Calculated properties

At the HSE level, Ba2RuInO6 in Fm-3m (+0.5% biaxial strain in the (111) plane) (remark: not the ground state) shows a total magnetic moment per atom of 0.3 μ_B/atom.

According to HSE03, VCu2Zn in P4/mmm has a density of states within about 0.2 eV of the Fermi energy of 0.611 states/eV per atom and an avg. Fermi velocity v_F of 4.846 10⁵ m/s.

At the r²SCAN level, VCoSi in F4̄3m (+2.4% (001) biaxial strain) shows a theoretical density of 5.706 g/cm3, an average nearest-neighbour interatomic distance of 2.355 angstrom, a shortest Co nearest-neighbour distance of 2.355 angstrom, a maximum first-shell Co–neighbour separation r_max of 2.355 angstrom and a strain perpendicular to the (001) plane of -1.718 %.

According to B3PW91, LiTiIrSn in F4̄3m has a calculated energy gap of 2.1 eV.

According to PET-OMat-S (machine-learned potential), ZrNi₅ in Cmmm has a min. optical phonon freq. at Γ (imag. as negative) of 130.0 cm-1.

According to HSE, ScAgCuGa in F-43m has a bulk modulus B_0 of 101 GPa.

According to PET-OMat-S (machine-learned potential), CSi3 in P-6m2 (+2.25% biaxial strain in the (0001) plane, other dimensions held) (remark: without LO-TO splitting) has a highest phonon wavenumber at q = 0 (without LO–TO splitting) of 727 cm-1.

According to GGA-PBEsol, NaHI₂ in I4/mcm (remark: doubtful: the cell is unstable against strain in DFT) has an elastic stiffness constant C11 of 12.76 GPa, an elastic stiffness constant C12 of 35.06 GPa, an elastic stiffness constant C13 of 5.68 GPa, an elastic stiffness constant C33 of 20.40 GPa and an elastic stiffness constant C44 of 1.76 GPa.

According to PET-OMAD-S+D3(BJ) (machine-learned potential), CsNaLiP in R3m has a min. optical phonon freq. at Γ (imag. as negative) of 72.04 cm-1.

According to optPBE-vdW, SrMg5Pd2 in Immm has an E_form of -0.5 eV/atom.

At the GGA-PBEsol level, NaLuS2 in R-3m (-1.5% biaxial strain in the (0001) plane) shows a static relative permittivity of 13.

According to SG4, Cu₃Sn in I4/mmm (remark: doubtful) has an avg. Fermi velocity v_F of 9.859 10⁵ m/s.

At the HSE12s level, TaNiSi in F-43m shows a min. optical phonon freq. at Γ (imag. as negative) of 240.8 cm-1.

At the GGA-PBEsol level, In₂Al₂NP₃ in Pmm2 (+3% strain along [010], no Poisson relaxation) shows a min. optical phonon freq. at Γ (imag. as negative) of 69.41 cm-1.

At the GGA-PBEsol level, YTeF in P6₃mc shows an effective mass of electrons of 1.02 m_e.

According to GGA-PBEsol, Ca2Ga4Se3S5 in Pm (remark: doubtful) has an effective mass of electrons of 0.42 m_e.

According to GGA-PBEsol, Sr₂Mn₂SnGe in Imma (remark: not the ground state) has an E_form of -0.2 eV/atom.

According to r2SCAN+D3(BJ), Cs₃RbCu₂AsP in Pm has a calculated energy gap of 1.0 eV.

According to HSE06+D3(BJ), InGa₂TeSe₂ in P3m1 (+3.6% (0001) biaxial strain) has a calculated energy gap of 0.3 eV.

At the MACE-MPA-0 (machine-learned potential) level, Ba₂InBiO₆ in R3̄ shows a volume of 16 A^3/atom.

At the MACE-MPA-0 (machine-learned potential) level, YLa₂Ga₃ in P4/mmm shows a bulk modulus B_0 of 58 GPa.

At the GGA-PBEsol level, AgPS in Pnma shows a volume of 20 A^3/atom.

According to PET-OMAD-S (machine-learned potential), RbTlHgS2 in P2/c has a bulk modulus B_0 of 10 GPa.

At the HSE level, In₃AlAs₃P in Pmm2 shows a theoretical density of 4.967 g/cm3, an average nearest-neighbour interatomic distance of 2.522 angstrom, an a of 4.193 angstrom, a lattice parameter b of 8.432 angstrom, a c lattice constant of 5.931 angstrom and an average distance between P and its 4 nearest neighbours of 2.506 angstrom.

According to PBE0, BeZn₃S₄ in R3m (uniaxial strain ∥ [11̄00]: +0.8%) has a calculated lowest direct bandgap of 4.478 eV.

At the HSE level, Pd5Au2Cu in I4/mmm shows an E_form of -0.1 eV/atom.

According to HSE06+D3(BJ), Re₂MoS₄SeTe in Cm has a calculated energy gap of 0.7 eV.

At the HSE level, Ga₂Al₂N₃P in P3m1 shows a density of states within about 0.2 eV of the Fermi energy of 0.022 states/eV per atom.

According to GGA-PBEsol, ZnCdAs2O7 in Cc has an average electronic part of the relative permittivity of 3.893 and a mean long-wavelength refractive index of 1.973.

According to MS1, TiMo₂TaSi₄ in Pmm2 (uniaxial strain ∥ [010]: -1.5%) has a volume of 15 A^3/atom.

According to PBEsol on HSE06 bands + SOC, zinc-blende GaN in F-43m (+3.6% shear strain between [110] and [001]) has an orientation-averaged electron mobility at 300 K of 2054 cm² V⁻¹ s⁻¹ and a μ_h (300 K, directional average) of 165.7 cm² V⁻¹ s⁻¹. In the lab, unstrained GaN (zincblende, F-43m) shows a hole mobility of 350 cm²/(V s) (300 K). In the lab, unstrained GaN (β, F-43m) shows an electron mobility of 760 cm²/(V s) (300 K, Hall mobility, relatively pure samples).

At the HLE17 level, YSc₂AlN₄ in R3̄m shows a calculated lowest direct bandgap of 1.760 eV.